Simulation summary

Crystal, Symmetry, Theory, Remark, Result, experimental value
Zr12ZnIn3, P4/mmm, r2SCAN, -, elastic stiffness C11 145 GPa; elastic stiffness C12 76.5 GPa; elastic stiffness C13 76.0 GPa; elastic stiffness C33 144 GPa; elastic stiffness C44 69.6 GPa; elastic stiffness C66 71.9 GPa, -
rhombohedral RbLi2ScCl6 (rubidium lithium scandium chloride), R-3, r2SCAN+rVV10 shifted to the HSE06 gap, -, long-wavelength limit of the optical refractive index n_∞ 1.64; high-frequency dielectric constant 2.68; real refractive index (589 nm) 1.66; zero-frequency electronic birefringence Δn(0) 0.009; birefringence at 589 nm 0.010; Abbe number V_d 39, -
Ti5RhGa2, I4/mmm, r2SCAN, -, N(E_F) 0.63 per eV per atom, -
monoclinic Nd3Si2S8I, C2/c, r2SCAN, -, shear elastic modulus 24.1 GPa; Young's modulus 62.9 GPa; Poisson's coefficient ν 0.30; crystallographic density D_x 4.29 g/cm3; K 52.2 GPa; elastic anisotropy (universal index) 0.73, "density = 4.405 g/cm³ (single crystal, calculated from the X-ray cell)"
orthorhombic intermetallic TiIr3Zn2, Cmmm, r2SCAN, -, elastic stiffness C11 411 GPa; elastic stiffness C12 128 GPa; elastic stiffness C13 187 GPa; elastic stiffness C22 411 GPa; elastic stiffness C23 186 GPa; elastic stiffness C33 349 GPa, -
tetragonal intermetallic MnPtZn2, I4/mmm, r2SCAN, -, ρλ along the worst axis 17.5 ×10⁻¹⁶ Ω m², -
hexagonal intermetallic Y6CuBi2, P-62m, r2SCAN+rVV10, -, elastic stiffness C11 108 GPa; elastic stiffness C12 37.7 GPa; elastic stiffness C13 43.3 GPa; elastic stiffness C33 82.8 GPa; elastic stiffness C44 44.1 GPa, -
Pt5Ge2, P4/mmm, r2SCAN, "metallic, and in good metals electrons carry most of the heat", ratio of bulk to shear moduli (K/G) 3.17; compressional wave velocity 4.26 km/s; speed of sound (transverse waves) 2.01 km/s; mean sound speed 2.26 km/s; T_D 269 K; theoretical minimum κ_L 0.73 W/(m·K), -
tetragonal NiRhSi (nickel rhodium silicide), P4/nmm, r2SCAN, -, volume-normalised absorption cross-section of a small spherical particle in water over 400–700 nm 14 μm²/μm³; volume-normalised absorption cross-section of a small spherical particle in water over 700–1350 nm 6.4 μm²/μm³, -
rhombohedral Na2NpI6 (sodium neptunium iodide), R-3, r2SCAN+rVV10, -, number of electrons in occupied 6d states per Np atom 2.3; number of electrons in occupied 5f states per Np atom 4.0; barycentre of the filled part of the Np 5f band referenced to the valence band edge E_v -0.61 eV; number of electrons in occupied 5p states per I atom 5.3; barycentre of the filled part of the I 5p band referenced to the valence band edge E_v -1.18 eV, -
CsRbSiSe2S, C2/m, r2SCAN+rVV10, -, S NQCC (absolute value) 20.6 MHz; highest S NQR frequency 10.8 MHz, -
monoclinic Cs3TlV2Cl9 (cesium thallium vanadium chloride), C2/m, r2SCAN+U+rVV10, -, d_NN(V–Cl) 2.37 Å; d_NN(Tl–Cl) 2.97 Å; d_NN(Cs–Cl) 3.59 Å, -
monoclinic Ba4Bi6Se13 (barium bismuth selenide), P21/m, r2SCAN+rVV10, -, V/N 30.8 Å3/atom, -
Na3IrH6, Pnma, r2SCAN, -, number of electrons in occupied 5d states per Ir atom 8.2; barycentre of the filled part of the Ir 5d band referenced to the valence band edge E_v -1.03 eV; number of electrons in occupied 1s states per H atom 1.3; barycentre of the filled part of the H 1s band referenced to the valence band edge E_v -2.34 eV, -
HfGa2Al3, P-4m2, r2SCAN, -, absorptive part of the interband relative permittivity at 0.5 eV 83; absorptive part of the interband relative permittivity at 0.75 eV 32; absorptive part of the interband relative permittivity at 1 eV 22; absorptive part of the interband relative permittivity at 1.25 eV 23; absorptive part of the interband relative permittivity at 1.5 eV 31; absorptive part of the interband relative permittivity at 2 eV 32, -
orthorhombic ZnScCrO4 (zinc scandium chromium oxide), Imma, r2SCAN+U, -, shear elastic modulus 78.0 GPa; Young's modulus 204 GPa; Poisson's coefficient ν 0.31; crystallographic density D_x 4.86 g/cm3; K 177 GPa; elastic anisotropy (universal index) 0.23, -
tetragonal YPt3Si (yttrium platinum silicide), I4mm, r2SCAN, -, mean Bader basin volume V_Bader of Y 14.3 Å3; mean Bader basin volume V_Bader of Pt 21.7 Å3; mean Bader basin volume V_Bader of Si 8.5 Å3, -
Ni4Zn3Sn, I4/mmm, r2SCAN, -, ΔH_f -0.19 eV/atom, -
monoclinic CaMnInCl5 (calcium manganese indium chloride), C2/c, r2SCAN+U+rVV10, -, m_e* (19° from c*) 0.89 mₑ; conduction-band effective mass at 19° from the a axis 1.9 mₑ; electron effective mass m_e* along the b direction 6.0 mₑ, -
orthorhombic LaOsRhB2 (lanthanum osmium rhodium boride), F222, r2SCAN, -, Fermi-level DOS projected onto La 5d orbitals (per eV per La atom) 0.33; Fermi-level DOS projected onto La 4f orbitals (per eV per La atom) 0.050; Fermi-level DOS projected onto Os 5d orbitals (per eV per Os atom) 0.26; Fermi-level DOS projected onto Rh 4d orbitals (per eV per Rh atom) 0.22; Fermi-level DOS projected onto B 2p orbitals (per eV per B atom) 0.13, -
Sr2Cu4SnGe3, P-4m2, r2SCAN, -, Fermi-level DOS projected onto Sr 4d orbitals (per eV per Sr atom) 0.34; Fermi-level DOS projected onto Cu 3d orbitals (per eV per Cu atom) 0.14; Fermi-level DOS projected onto Sn 5s orbitals (per eV per Sn atom) 0.076; Fermi-level DOS projected onto Sn 5p orbitals (per eV per Sn atom) 0.36; Fermi-level DOS projected onto Ge 4s orbitals (per eV per Ge atom) 0.049; Fermi-level DOS projected onto Ge 4p orbitals (per eV per Ge atom) 0.52, -
orthorhombic NaTh2P3 (sodium thorium phosphide), Immm, r2SCAN+rVV10, -, energy spacing of the two uppermost valence bands 0.04 eV, -
trigonal BaAl2Si2 (barium aluminum silicide), P-3m1, r2SCAN, -, ρλ along the worst axis 237 ×10⁻¹⁶ Ω m², -
cubic intermetallic AcCd, Pm-3m, r2SCAN, -, magnetic moment 0.12 μB/atom, -
orthorhombic BiSn5Se7 (bismuth tin selenide), Cmcm, r2SCAN+rVV10, -, ΔH_f -0.42 eV/atom, -
triclinic C10H18Cu3N4O16P4, P-1, r2SCAN+rVV10 shifted to the HSE06 gap, -, long-wavelength limit of the optical refractive index n_∞ 1.71; high-frequency dielectric constant 2.92; real refractive index (589 nm) 1.73; zero-frequency electronic birefringence Δn(0) 0.154; birefringence at 589 nm 0.173; Abbe number V_d 34, -
CoNi9Cu2, P4/mmm, r2SCAN, -, N(E_F) 0.87 per eV per atom, -
C17H18N2O3, P-1, r2SCAN+rVV10, -, hole effective mass m_h* at 18° to the [10−1] axis 5.1 mₑ; hole effective mass at 13 degrees from the crystallographic a direction 13 mₑ; effective hole mass at 18 degrees from the direction perpendicular to the a–c plane 44 mₑ, -
monoclinic La5Os2O12 (lanthanum osmium oxide), C2/m, r2SCAN, -, Os-site μ_spin magnitude (incl. SOC) 0.65 μ_B, -
hexagonal CuNbSe2 (copper niobium selenide), P63mc, r2SCAN, -, d_NN(Cu–Se) 2.31 Å; d_NN(Nb–Se) 2.61 Å, -
orthorhombic Zr6AlS2 (zirconium aluminum sulfide), Pnnm, r2SCAN, -, number of electrons in occupied 4d states per Zr atom 3.1; Zr 4d-band center vs. E_F (occupied states) -1.69 eV; number of electrons in occupied 3p states per Al atom 2.4; Al 3p-band center vs. E_F (occupied states) -1.95 eV; number of electrons in occupied 3p states per S atom 4.5; S 3p-band center vs. E_F (occupied states) -5.71 eV, -
orthorhombic LiTl2HgBr5 (lithium thallium mercury bromide), Cmc21, r2SCAN+rVV10, -, mean Bader basin volume V_Bader of Li 3.8 Å3; mean Bader basin volume V_Bader of Tl 30.6 Å3; mean Bader basin volume V_Bader of Hg 21.5 Å3; mean Bader basin volume V_Bader of Br 36.2 Å3, -